First-principles data

Formula & Symmetry & Case & Theory & Remark & Result \\
\hline
reaction TiCpCl3* → Ti(cyclo[CCHCHCHCH])Cl3* + H* on Si-terminated C49-TiSi2(021) (axes a < c < b) & - & - & r2SCAN+rVV10//rev-vdW-DF2 & the same calculation in rev-vdW-DF2 missed its lab check; an adsorbed state has a lower form, perhaps behind a barrier; further bonds break past the saddle & E$_{a}$ from the adsorbed reactant 1.05 eV \\
IrO$_{2}$ & P4$_{2}$/mnm, tetragonal & interstitial Os atom (Os$_{i}$) & optB86b-vdW on r2SCAN geometries & not checked against measurements; it pushes an atom of Ir off its site & solution energy of Os relative to bulk Os 5.59 eV \\
CuAl2 & I4/mcm & dissolved Cd, rich limits set by the pure elements or spontaneous vacancies, ignoring other compounds & DFT (r2SCAN) & this method missed its lab check; this route is in doubt & Cu-rich equilibrium activation enthalpy of diffusion via V_Al, with its most stable site as the zero of energy 1.58 eV; equilibrium activation energy for diffusion by the Al vacancy mechanism, relative to its most stable site (Al-rich limit) 1.82 eV \\
Ge(001)-(2×1):H surface, apart from the reacting sites & - & reaction SnH2* → Sn* + H2(g) (elimination from an adsorbed fragment; the group's H leaves with one of its own H atoms) bridging neighbouring atoms of two dimers in one row (Ge and Ge), 2.56 nm² cell & r2SCAN+rVV10 & not checked against measurements & forward activation energy 1.56 eV; E$_{a}$,rev (from adsorbed products) 1.15 eV \\
Co & P6$_{3}$/mmc, hexagonal & unsupported (0001) film with a thickness of 0.79 nm, made, 4 atomic layers, with 9.6 F atoms/nm² adsorbed in an ordered layer on the top face, 300 K, current along [11-20] & r2SCAN on rescaled PBEsol geometries & not checked against measurements; a lower magnetic state may have been missed & ballistic conductance per unit width at E − E$_{F}$ = -0.2 eV 9.01 G₀/nm; ballistic conductance per unit width at E − E$_{F}$ = -0.1 eV 8.68 G₀/nm; ballistic conductance per unit width at E − E$_{F}$ = +0.1 eV 7.84 G₀/nm; ballistic conductance per unit width at E − E$_{F}$ = +0.2 eV 8.46 G₀/nm \\
gaseous Ge(NMe2)3 & - & name: tris(dimethylamido)germanium & binary-encounter-Bethe (BEB) theory on G0W0 levels//ωB97X-D3(BJ) & not checked against measurements & E(σ$_{max}$) for electron-impact ionization 70 eV \\
an O vacancy near the interface of HfO2 on Ga-terminated GaAs(001) & - & 0.4 Å into the amorphous HfO2 from interface 2, the lower cation-terminated (001) face of GaAs against HfO2, at a site bonded to 2 Ga + 1 Hf & hybrid DFT (HSE06) & one site in one model; this method missed its lab check & isotropic HFCC (69Ga) of the atom with the largest spin population, charge state -1 856.8 MHz \\
near-interfacial O_i defect in an a-ZrO$_{2}$/a-Al$_{2}$O$_{3}$ stack & - & 0.2 Å into the amorphous Al2O3 from interface 2, bonded to 1 Al + 1 O + 2 Zr at charge 0, bonded to 1 Al + 2 Zr at charge -2, Fermi level at the VBM of amorphous ZrO2, against O2 molecules & DFT (r2SCAN) & one site in one model; not checked against measurements & defect formation energy E$_{f}$ for q = 0 0.61 eV; defect formation energy E$_{f}$ for q = -1 2.05 eV \\
ZrSiO4 & I41/amd & vacancy of Si next to interstitial H, charge -3, atom: Zr with 8 O at 1.92 to 2.38 Å, 3.5 Å from the defect & HSE06 ΔSCF on r2SCAN geometries & such values missed their lab check, which had only other elements & ΔBE(Zr 3d) vs. defect-free bulk -1.59 eV \\
Ni$_{3}$Si & Pm$\bar{3}$m, cubic & Os replacing Si (Os$_{Si}$) & PBEsol on r2SCAN geometries & not checked against measurements & solution energy of Os relative to bulk Os and bulk Si 3.38 eV \\
amorphous In-Ga oxide (In:Ga = 1:1) & - & O atom (bonded to 3 In and 1 Ga; to 2 In and 1 Ga without the defect; 3.01 Å from the defect) at interstitial H (charge -1; as a hydroxyl; nearest metals Ga at 2.6 Å, In at 2.7 Å, In at 2.9 Å, In at 2.9 Å and Ga at 2.9 Å) & LAK on r2SCAN geometries & such values missed their lab check; a learned potential made the glass; metals trap two of the electrons, and in HSE06 such forms are almost never as stable as charge +1; the sign means little, as η is near 1 & oxygen-17 quadrupolar coupling C_Q -3.41 MHz \\
Cl-passivated Si(100) (2×1), one Cl per dimer atom, after 3.4 per nm² of Cl-to-F exchange & - & one impact of a neutral 25 eV Ar atom, incident along the normal, on a line that passes 1.55 Å from F 1.5 Å above the top and 1.89 Å from Si at the top, slab at 0 K, depths below the host's highest atom, negative above it & r2SCAN molecular dynamics & one trajectory, not a mean & projectile d$_{NN}$ (t = 38.6 fs) 2.28 Å; projectile d$_{NN}$ (t = 45.5 fs) 1.95 Å; projectile d$_{NN}$ (t = 65 fs) 1.87 Å; projectile d$_{NN}$ (t = 84.9 fs) 2.07 Å; projectile d$_{NN}$ (t = 251.6 fs) 2.69 Å; projectile d$_{NN}$ (t = 374.5 fs) 2.94 Å \\